{"formula": "Al2CuPt3", "sg": "P4/mmm", "xc": "HSE06", "remark": "doubtful: it includes the strain energy of another functional's geometry", "formation energy per atom [eV per atom]": -0.9}
{"formula": "Mg2Hf2Pt3", "sg": "R-3m", "case": "Zr substituting for Hf, 1 in 8", "xc": "MS-B86bl", "remark": "doubtful: it includes the strain energy of another functional's geometry", "substitution energy E_sub [eV]": 0.1}
{"formula": "Y4C2Te", "sg": "R-3m", "case": "(11-20) face, 9.2 Å slab", "xc": "PET-MAD-S 1.6 (machine-learned potential)", "surface energy σ [J/m^2]": 1.2}
{"formula": "In3NSb2", "sg": "I-4m2", "case": "neutral N vacancy, 30-atom cell", "xc": "LDA", "DOS within ~0.4 eV of E_F [states/eV per atom]": 0.312}
{"formula": "austenite (Fe)", "case": "substitutional Ag, 1 in every 27 substituted", "xc": "MS-PBEl", "DOS within ~0.4 eV of E_F [states/eV per atom]": 1.019, "spin polarization near the Fermi level [%]": -67.28, "cell spin magnetic moment [Bohr magnetons]": 71.57, "maximum site-projected spin moment [Bohr magnetons]": 2.773}
{"formula": "Al2Rh3Fe", "sg": "P4/mmm", "case": "Mn substitutional on Fe, 1 in every 4 substituted", "xc": "HSE06", "substitution energy E_sub [eV]": -0.6}
{"formula": "Mg5CaP4", "sg": "P-3m1", "xc": "r²SCAN+D4", "remark": "doubtful: it includes the strain energy of another functional's geometry", "formation energy per atom [eV per atom]": -1.0}
{"formula": "RhMnBaAsP", "sg": "C222_1", "xc": "PBEsol", "calculated band gap E_g [eV]": 0.0}
{"formula": "Au2IrMg3", "sg": "P4/mmm", "case": "(1 1 0) face, 11.0 Å slab", "xc": "r2SCAN", "workfunction [eV]": 4.2}
{"formula": "CuZrSiAs", "sg": "P4/nmm", "xc": "SOGGA", "DOS within ~0.4 eV of E_F [states/eV per atom]": 0.226}
{"formula": "NiSe2", "sg": "P-3m1", "case": "sheet, layer count 1", "xc": "PBEsol+DMFT", "highest long-lived on-site d-electron moment in the paramagnetic (PM) phase [Bohr magnetons]": 0.056, "max. instantaneous d moment [Bohr magnetons]": 1.097, "mass enhancement factor": 1.096}
{"formula": "LaInAl", "sg": "P31m", "xc": "OFR2", "DOS within ~0.4 eV of E_F [states/eV per atom]": 0.602}